Computed values

formula  symmetry  case  functional  remark  result
tetragonal BaSe2Zn  P42/m, No. 84  substitutional indium impurity at the zinc site, substituted fraction x = 1/8  HSE  -  calculated widest gap near the Fermi level 1.960 eV; calculated gap between filled and empty levels 0.413 eV; net spin moment of the cell 1 μB; largest spin moment on one atom 0.197 μB
SnGe3  I-42d  -  vdW-DF-C09  -  density of states within about 0.4 eV of the Fermi level 0.051 states/eV per atom
orthorhombic CdGe2O7Sn  Imma, No. 74  neutral tin-on-cadmium antisite, 44-atom supercell, referenced to the pure elements  SCAN  doubtful: it includes the strain energy of another functional's geometry  defect formation energy 1.36 eV
orthorhombic BaO2Zn  Pna21, No. 33  (100) facet, 6.3 Å thick film  HISS  doubtful: it includes the strain energy of another functional's geometry  surface energy 0.48 J/m²
orthorhombic Ag2Nb3Se6Te  Amm2, No. 38  -  HSE  -  calculated band gap 0.00 eV
Cs2PdH4  P42/mnm  -  GGA-PBEsol  -  bulk modulus 13 GPa
hexagonal AgCuSr  P-6m2, No. 187  (11-20) facet, 6.7 Å thick film  r²SCAN  -  surface energy 0.81 J/m²
HgI2  -  neutral mercury vacancy in a sheet, 24-atom simulation cell, Hg-rich chemical potentials  SG4  doubtful: it includes the strain energy of another functional's geometry  defect formation energy 1.37 eV
α-CrO4Sr2  I4/mmm, No. 139  -  GGA-PBEsol  -  density of states within about 0.2 eV of the Fermi level 0.385 states/eV per atom; spin polarisation near the Fermi level 90.76 %; largest spin moment on one atom 1.508 μB
tetragonal Pt5TiV4  P4/mmm, No. 123  (110) facet, 7.6 Å thick film  GGA-PBEsol  -  calculated band gap 0.00 eV
orthorhombic BrClGe  Pmn21, No. 31  substitutional antimony impurity at the germanium site, substituted fraction x = 1/8  LDA  doubtful: it includes the strain energy of another functional's geometry  substitution energy 1.87 eV
Mg5Si3  Fmmm  Al substituting for Si (5-fold site), 1 in 12  GGA-PBEsol  -  density of states within about 0.4 eV of the Fermi level 0.368 states/eV per atom
tetragonal AlRu4Ti3  I4/mmm, No. 139  (100) facet, 10.7 Å thick film  PET-OMAD-S (machine-learned potential)  -  surface energy 2.67 J/m²
orthorhombic Al2Ga3InN6  Pmm2, No. 25  -  r²SCAN  -  energy of formation -0.84 eV per atom
orthorhombic Ca2Ga4Pd3Pt  C222, No. 21  substitutional silicon impurity at the gallium site (site 2 of 3), substituted fraction x = 1/12  GAM  doubtful: it includes the strain energy of another functional's geometry  substitution energy 0.18 eV
AcCN2F  P21/m  neutral F vacancy, 40-atom cell, from the pure elements  GGA-PBEsol  -  defect formation energy 6.15 eV
MgHfPt2Bi2  I-42d  -  r2SCAN-L  -  density of states within about 0.4 eV of the Fermi level 0.119 states/eV per atom
half-Heusler MgPdSb  -  (110) facet, 11.1 Å thick film  LDA  -  density of states within about 0.2 eV of the Fermi level 0.394 states/eV per atom
L12 Pd3Sn  Pm-3m, No. 221  substitutional manganese impurity at the palladium site, substituted fraction x = 1/24  r²SCAN  doubtful: the moment doesn't fit the electron count, so bands are partly filled on this k-mesh  net spin moment of the cell 4.111 μB; largest spin moment on one atom 4.244 μB
Cu2Al2S3Se  C2  Zn substituting for Al, 1 in 8  vdW-DF-cx  doubtful: it includes the strain energy of another functional's geometry  substitution energy 1.33 eV
monoclinic InSb2SeTe3  Pm, No. 6  -  r2SCAN+D3(BJ)  -  density of states within about 0.4 eV of the Fermi level 0.361 states/eV per atom
cubic CaCo4La  F-43m, No. 216  neutral calcium vacancy, 24-atom supercell, referenced to the pure elements  AM05  doubtful: it includes the strain energy of another functional's geometry  defect formation energy 1.42 eV
monoclinic As2B5N3  Cm, No. 8  substitutional aluminum impurity at the boron site (site 3 of 5), 20% Al substitution  HSE  -  calculated gap between filled and empty levels 0.000 eV
monoclinic AsIn6P5  Pm, No. 6  substitutional selenium impurity at the arsenic site, substituted fraction x = 1/4  r²SCAN  -  lattice constant a 7.294 Å; lattice constant b 4.206 Å; lattice constant c 10.33 Å; mean distance from the doped site to its 4 nearest neighbours 2.729 Å; change in volume per atom 0.881 %
orthorhombic AlBTa  Cmcm, No. 63  (001) facet, 6.2 Å thick film  HISS  -  calculated band gap 0.00 eV
monoclinic AlGa6Sb7  Cm, No. 8  neutral gallium vacancy (site 6 of 6), 42-atom supercell, referenced to the pure elements  GGA-PBEsol  -  defect formation energy 1.93 eV
hexagonal AuLaSb  P63/mmc, No. 194  substitutional arsenic impurity at the antimony site, substituted fraction x = 1/12  r2SCAN+rVV10  -  substitution energy -0.02 eV
monoclinic RbSc5SeTe7  Cm, No. 8  -  r²SCAN  -  mean distance from Te to its 3 nearest neighbours 2.925 Å; mean distance from Se to its 3 nearest neighbours 2.710 Å
ZnSiO3  R3m  (11-20) surface, 9.4 Å film  r²SCAN  -  surface energy -0.06 J/m²
Cd7HgS7Se  R3m  neutral S interstitial, 48-atom cell  HSE  -  largest shift of a host atom 0.972 Å
tetragonal CsIn2KPb2  P4mm, No. 99  substitutional strontium impurity at the potassium site, substituted fraction x = 1/4  PET-OMAD-S (machine-learned potential)  -  substitution energy -0.65 eV
Cu3Au-type MnPd3  -  neutral palladium-on-manganese antisite, 32-site supercell  MVS  -  density of states within about 0.4 eV of the Fermi level 0.762 states/eV per atom; largest spin moment on one atom 4.199 μB